Calculated properties

## P63mc phase of ZnO incorporating 2.6×10²¹ As atoms per cm³ in place of 6.25% of its Zn atoms, periodic array of neutral dopants, at the undoped r2SCAN lattice, site symmetry m, no spin-orbit coupling
TASK on r²SCAN geometries results
remark: the same calculation in HSE06 missed its lab check; the mass is rough, as the band is strongly mixed
optical effective mass of the electrons: 0.697 m_e
unscreened plasma energy: 2.29 eV